Al4Nb2Y (space group I4/mmm, no. 139), W_{Nb}, 1 in every 8 substituted / PET-OMAD-S (machine-learned potential) / substitution energy 0.53 eV
CrRuIr6 (space group P4/mmm), Co substituting for Ru, 1 in 4 / SevenNet-l3i5 (machine-learned potential) / substitution energy 0.14 eV
AlB2-type MgB2, Ru_{Mg}, 1 in every 18 substituted / r2SCAN+SOC / substitution energy -0.57 eV
BaMgAg (space group Pnma), Pb substituting for Mg, 1 in 8 / MS0 (remark: doubtful: it includes the strain energy of another functional's geometry) / substitution energy -0.84 eV
Cd3Mg2S3Te2 (space group Cm, no. 8), Sb_{S} (site 2 of 3), 1 in every 9 substituted / HSE (remark: doubtful: it includes the strain energy of another functional's geometry) / substitution energy 2.56 eV
powellite (MoCaO4), K_{Ca}, 1 in every 4 substituted / r²SCAN / substitution energy 5.95 eV
TaTiC (space group R3m, no. 160), Hf_{Ta} (site 1 of 2), 1 in every 8 substituted / AM05 (remark: doubtful: it includes the strain energy of another functional's geometry) / substitution energy -0.13 eV
InTi3N (space group Cmmm, no. 65), S_{N}, 1 in every 6 substituted / PET-OMat-S (machine-learned potential) / substitution energy 1.87 eV
Ir2ZnAl (space group P4/mmm), Ag substituting for Ir, 1 in 16 / HSE (remark: doubtful: it includes the strain energy of another functional's geometry) / substitution energy 1.43 eV
orthorhombic CaGe2O5, C_{O} (site 3 of 4), 1 in every 20 substituted / GGA-PBEsol / substitution energy 7.03 eV
UMgBa2O6 (space group Fm-3m, no. 225), K_{Ba}, 1 in every 8 substituted / GGA-PBEsol / substitution energy 4.12 eV
Al2Ga3InN6 (space group P31m, no. 157), P_{N} (next to 1 Al and 3 Ga), 1 in every 18 substituted / HSE (remark: doubtful: it includes the strain energy of another functional's geometry) / substitution energy 2.27 eV
HfSi2 (space group C2/c, no. 15), Ag_{Hf}, 1 in every 10 substituted / MS-PBEl (remark: doubtful: it includes the strain energy of another functional's geometry) / substitution energy 3.84 eV
Sc2O2ClBr, Te_{Br} in a sheet, 1 in every 4 substituted / MS-PBEl (remark: doubtful: it includes the strain energy of another functional's geometry) / substitution energy 2.68 eV
MgVO3 (space group Cmcm), Al substituting for V, 1 in 8 / r2SCAN+rVV10 (remark: doubtful: the cell's symmetry or starting geometry may have kept it from a lower structure) / substitution energy 0.08 eV
ZnCd5S6 (space group P31m, no. 157), Br_{S} (site 1 of 3), 1 in every 18 substituted / GGA-PBEsol (remark: doubtful) / substitution energy 0.90 eV
Cu2GeS3 (space group Imm2, no. 44), Zn_{Cu}, 1 in every 10 substituted / r²SCAN / substitution energy -0.39 eV
ZrHf3S7Te (space group P3m1, no. 156), Se_{S} (site 4 of 7), 1 in every 28 substituted / optB88-vdW (remark: doubtful: it includes the strain energy of another functional's geometry) / substitution energy 0.65 eV
Zn3MgS2Se2 (space group P3m1, no. 156), Ga_{Zn} (site 4 of 6), 1 in every 18 substituted / AM05 (remark: doubtful: it includes the strain energy of another functional's geometry) / substitution energy 1.27 eV
Ti2PS2 (space group R-3m, no. 166), Hf_{Ti}, 1 in every 14 substituted / HSE06+D3(BJ) (remark: doubtful: it includes the strain energy of another functional's geometry) / substitution energy -0.47 eV
Ba3ZrRu2O9 (space group P63/mmc), Sn substituting for Ru, 1 in 4 / r²SCAN / substitution energy -1.31 eV
beta-TeO3, Y_{Te}, 1 in every 8 substituted / r2SCAN-L (remark: doubtful: it includes the strain energy of another functional's geometry) / substitution energy -1.81 eV
Zn3HgO4 (space group Pmn21, no. 31), Se_{O} (site 2 of 3), 1 in every 16 substituted / r2SCAN+D3(BJ) / substitution energy 1.86 eV
Al3GaPd4La2 (space group C222, no. 21), K_{La}, 1 in every 6 substituted / GGA-PBEsol / substitution energy 2.47 eV